{"compound": "YCoGe", "space_group": "P4/nmm, #129", "method": "r2SCAN", "calculated density [g cm⁻³]": 6.56, "formation energy ΔE_cp relative to the most competing phases [meV/atom]": 7, "cohesive energy [eV per atom]": 4.89, "DOS at E_F [per eV per atom]": 0.32}
{"compound": "Lu₄Cu₄Mn₃FeSc₄O₂₀", "space_group": "P1, #1", "method": "r2SCAN+U", "calculated density [g cm⁻³]": 6.18, "formation energy ΔE_cp relative to the most competing phases [meV/atom]": 22}
{"compound": "Mn2AuGa", "space_group": "Fm-3m", "method": "r2SCAN", "calculated density [g cm⁻³]": 9.98, "formation energy ΔE_cp relative to the most competing phases [meV/atom]": 73, "cohesive energy [eV per atom]": 3.40, "DOS at E_F [per eV per atom]": 0.48}
{"compound": "InNbTe₃", "space_group": "P3, #143", "method": "r2SCAN+rVV10", "calculated density [g cm⁻³]": 6.25, "formation energy ΔE_cp relative to the most competing phases [meV/atom]": 91, "cohesive energy [eV per atom]": 3.80, "DOS at E_F [per eV per atom]": 0.34}
{"compound": "CuAsF₅", "space_group": "P2₁, #4", "method": "r2SCAN+rVV10", "calculated density [g cm⁻³]": 4.10, "formation energy ΔE_cp relative to the most competing phases [meV/atom]": 16, "cohesive energy [eV per atom]": 3.75}
{"compound": "Hf₂CdB₃", "space_group": "P3̄m1, #164", "method": "r2SCAN", "calculated density [g cm⁻³]": 10.89, "formation energy ΔE_cp relative to the most competing phases [meV/atom]": 4, "cohesive energy [eV per atom]": 6.21, "DOS at E_F [per eV per atom]": 0.15}
{"compound": "YMnTe₃", "space_group": "P4/nmm, #129", "method": "r2SCAN+rVV10", "calculated density [g cm⁻³]": 6.11, "formation energy ΔE_cp relative to the most competing phases [meV/atom]": 92, "cohesive energy [eV per atom]": 4.05, "DOS at E_F [per eV per atom]": 0.14}
{"compound": "Pb₂S", "space_group": "P4/nmm, #129", "method": "r2SCAN+rVV10", "calculated density [g cm⁻³]": 8.71, "formation energy ΔE_cp relative to the most competing phases [meV/atom]": 203, "cohesive energy [eV per atom]": 3.34, "DOS at E_F [per eV per atom]": 0.31}